Simulation summary

Q: What does DD-PBE0 give for fluorine incorporated in place of oxygen in a low-density amorphous InGaZnO4 network (mass density 5.53 g/cm³) (at an O site originally bonded to Ga at 1.90 Å, In at 2.25 Å, In at 2.25 Å, In at 2.32 Å) (remark: a learned potential made the glass; not checked against measurements; one site in one model; includes a lasting rearrangement of the glass; a lower form of another sort isn't counted)?
A: The (+1/-1) level's depth below the conduction band minimum is -0.47 eV.